First-principles data

According to HISS, B2 PdCu (Pm-3m) (-1% biaxial strain in the (111) plane) (remark: without LO-TO splitting) has a highest-frequency Γ mode without LO–TO splitting of 222 cm-1.